amorphous Sb31As18S41Se10 by r2SCAN with HSE06's shift (remark: a learned potential made the glass; this method failed a lab check: Tauc gap, between like materials) → computed E_g (Tauc) 1.45 eV
amorphous Nb11Zr10Te79 oxide by r²SCAN (remark: a learned potential made the glass) → zero-frequency dielectric constant 24.3